DFT results

formula, symmetry, case, method, remark, result
Bi₂GaIn, No. 122, "(110) surface plane, 6.9 Å thick", DFT-LDA, -, EA 4.29 eV
Ge₂PdRuSr, No. 119, -, optB88-vdW, -, electronic DOS in a window of about ±0.2 eV centered on the Fermi energy 0.339 states/eV per atom
Al₃In₂LiS₄Se₄, No. 81, -, SCAN+rVV10, -, conduction-band effective mass 0.25 m0
Mg₆STe₅, No. 12, -, r²SCAN, -, E_form -1.06 eV per atom
SiTaZr, No. 139, "(001) surface plane, 21.9 Å thick", GGA-PBEsol, -, surface energy per unit area 2.00 J m-2
strontium nitride fluoride (Sr₂NF), No. 227, "(001) surface plane, 7.9 Å thick", vdW-DF2, -, EA 2.51 eV
B₂₅In₂P₂₇, No. 160, far configuration, r²SCAN, -, pair interaction energy (negative = attractive) -0.999 eV
Zr4MnRh3, P4/mmm, "(110) surface, 6.8 Å film", HSE, -, computed E_g 0.00 eV
AsKNa₂O₄, No. 121, -, SevenNet-0 (machine-learned potential), -, E_form -1.75 eV per atom
BrF₂Rb, No. 166, -, GGA-PBEsol, -, E_form -1.83 eV per atom
BiClMnS₂, No. 62, "neutral V_Cl center, 40-atom simulation cell", GGA-PBEsol, not the ground state, maximum spin magnetic moment on a single atom 4.305 μB
AlCuMg₁₄, No. 187, "neutral Cuᵢ center, 48-atom simulation cell", GGA-PBEsol, doubtful, electronic DOS in a window of about ±0.4 eV centered on the Fermi energy 0.354 states/eV per atom
Co3PtCu4, P2/m, "neutral Pt-on-Co antisite (next to 6 Co, 4 Cu and 2 Pt), 32-atom cell, from the pure elements", GGA-PBEsol, -, E_f -0.32 eV
Ge₂Ru₃Sc₃Si, No. 189, "(101̄0) surface plane, 12.0 Å thick", vdW-DF2, doubtful: it includes the strain energy of another functional's geometry, surface energy per unit area 1.44 J m-2
ScFeSi, P4/nmm, "(100) surface, 7.8 Å film", GGA-PBEsol, -, surface energy per unit area 2.23 J m-2
Ca₂Se₄Sn, No. 55, "(010) surface plane, 17.5 Å thick", HSE, -, surface energy per unit area 0.57 J m-2
AlAs₂Ga₄P₃, No. 160, "(112̄0) surface plane, 5.9 Å thick", TM, -, ionization potential (IP) 5.38 eV
TiMo7N8, P-6m2, "Sb substituting for Mo (site 3 of 4), 4.76% Sb", r²SCAN, -, unit-cell edge length a 2.849 Å; unit-cell parameter c 23.03 Å; mean distance between the dopant and its 6 nearest neighbours 2.424 Å; ΔV_atom/V_atom 1.813 %
Ni5SbGe2S8, P1, close pair, r²SCAN, -, electronic DOS in a window of about ±0.4 eV centered on the Fermi energy 0.638 states/eV per atom
BiGdPd, -, "(110) slab, ca. 12 Å thick", HSE, -, electronic DOS in a window of about ±0.2 eV centered on the Fermi energy 0.077 states/eV per atom; electron spin polarization in an energy window around E_F 46.97 %; maximum spin magnetic moment on a single atom 7.057 μB
Ti5Pt3, P-4m2, -, r²SCAN, -, electronic DOS in a window of about ±0.4 eV centered on the Fermi energy 0.771 states/eV per atom
gallium(III) selenide (Ga₂Se₃), No. 12, "isolated sheet, 2 layers thick", DFT-LDA, -, ionization potential (IP) 5.46 eV
CCo₂CrGa, No. 123, -, GGA-PBEsol, -, electronic DOS in a window of about ±0.4 eV centered on the Fermi energy 0.781 states/eV per atom; electron spin polarization in an energy window around E_F -25.43 %; maximum spin magnetic moment on a single atom 1.082 μB
Ni₅PdPt₄, No. 123, "(110) surface plane, 7.6 Å thick", r²SCAN, -, nearest-neighbor distance averaged over all atoms 2.563 Å; slab thickness d between the centres of the outermost atoms 5.814 Å; separation of the closest pair of atoms 2.532 Å
Al₆CoCu₂Ni₃, No. 38, "neutral Al_Ni center (site 1 of 3), 24-atom simulation cell", MS-PBEl, -, electronic DOS in a window of about ±0.4 eV centered on the Fermi energy 0.268 states/eV per atom; electron spin polarization in an energy window around E_F -8.25 %; M_tot per cell 1.434 μB; maximum spin magnetic moment on a single atom 0.841 μB
AgSe₅Sn₄, No. 87, -, HSE, doubtful: it includes the strain energy of another functional's geometry, E_form -0.35 eV per atom
FGeSr, -, "(112̄0) slab, thickness t ≈ 8 Å (ordered-cell indices), Sn substitution at the outermost Ge sites", HSE, -, EA 3.12 eV
Cu₄La₃O₂P₄, No. 139, -, r²SCAN, doubtful, electronic DOS in a window of about ±0.4 eV centered on the Fermi energy 0.240 states/eV per atom
Ge₈SSe₇, No. 8, "Bi_Se center (site 1 of 5), substituted fraction x = 1/14", r2SCAN+rVV10, -, unit-cell edge length a 9.020 Å; b-axis length 7.609 Å; unit-cell parameter c 10.95 Å; mean distance between the dopant and its 3 nearest neighbours 2.772 Å; ΔV_atom/V_atom 0.764 %
Be₃Te₄Zn, No. 215, "As_Te center, substituted fraction x = 1/32", r2SCAN+SOC, doubtful: it includes the strain energy of another functional's geometry, ΔE_sub 1.10 eV
defect chalcopyrite manganese gallium selenide, -, "Ag_Mn center, substituted fraction x = 1/5", r2SCAN+rVV10, -, M_tot per cell 19 μB; maximum spin magnetic moment on a single atom 4.381 μB
Al₈BaCa₃, No. 156, "Hf_Ca center (next to 12 Al, 3 Ba and 1 Ca), substituted fraction x = 1/9", HSE, -, electronic DOS in a window of about ±0.4 eV centered on the Fermi energy 0.407 states/eV per atom